bare GaSb(110), neutral Si atom on Sb's site, slab model with a 1.58 nm² lateral cell by r²SCAN+rVV10 → Bader charge of Si in the top atomic layer -0.22 e, Bader charge of Si in the second atomic layer -0.17 e, net Bader charge on the Si atom in the third atomic layer -0.16 e, q_Bader(Si), fourth atomic layer -0.15 e, Bader charge of the Si atom in the sixth atomic layer -0.15 e